{"formula": "Sc₁₀Sb₃Te₃", "sg": "P2₁/m", "xc": "r2SCAN+rVV10, for its lowest face", "surface formation energy per unit area [J m⁻²]": 1.01, "work function Φ [eV]": 3.63}
{"formula": "Ti2AsTe2", "sg": "R-3m", "xc": "r2SCAN+rVV10, for its lowest face", "surface formation energy per unit area [J m⁻²]": 0.19, "work function Φ [eV]": 5.03}
{"formula": "Y-Al compound YAl", "sg": "Cmcm", "xc": "r2SCAN, for its lowest face", "surface formation energy per unit area [J m⁻²]": 0.83, "work function Φ [eV]": 3.07}
{"formula": "Ba-Sr-Ni compound Ba₂Sr₆Ni", "sg": "Fm3̄m", "xc": "PBEsol, for its lowest face", "surface formation energy per unit area [J m⁻²]": 0.34, "work function Φ [eV]": 2.56}
{"formula": "HfTa3C4", "sg": "Cmmm", "xc": "r2SCAN, for its lowest face", "surface formation energy per unit area [J m⁻²]": 1.73, "work function Φ [eV]": 3.45}
{"formula": "La₄SnTe₃ (lanthanum tin telluride)", "sg": "I4/mmm", "xc": "r2SCAN+rVV10, for its lowest face", "surface formation energy per unit area [J m⁻²]": 0.64, "work function Φ [eV]": 2.98}
{"formula": "Sc₅Zr₄N₁₀ (scandium zirconium nitride)", "sg": "C2/m", "xc": "r2SCAN, for its lowest face", "surface formation energy per unit area [J m⁻²]": 1.31, "work function Φ [eV]": 2.84}
{"formula": "cubic niobium carbide", "lab value": "work function 4.02 eV (298 K)", "xc": "r2SCAN, for its lowest face", "surface formation energy per unit area [J m⁻²]": 1.54, "work function Φ [eV]": 3.65}
{"formula": "YTaN₂ (yttrium tantalum nitride)", "sg": "Pnma", "xc": "r2SCAN, for its lowest face", "surface formation energy per unit area [J m⁻²]": 1.69, "work function Φ [eV]": 3.58}
{"formula": "PtGaGe (platinum gallium germanide)", "sg": "F4̄3m", "xc": "r2SCAN, for its lowest face", "surface formation energy per unit area [J m⁻²]": 0.87, "work function Φ [eV]": 4.63}
{"formula": "TiVC₂ (titanium vanadium carbide)", "sg": "R3̄m", "xc": "r2SCAN, for its lowest face", "surface formation energy per unit area [J m⁻²]": 1.52, "work function Φ [eV]": 4.11}
{"formula": "La₃Si₂ (lanthanum silicide)", "sg": "P4/mbm", "xc": "r2SCAN, for its lowest face", "surface formation energy per unit area [J m⁻²]": 0.89, "work function Φ [eV]": 2.63}